alpha-HfNBr, calculated at 300 K; r²SCAN+rVV10; lattice thermal conductivity (a): 16 W/(m K); lattice thermal conductivity (b): 12 W/(m K); lattice thermal conductivity (c): 0.87 W/(m K)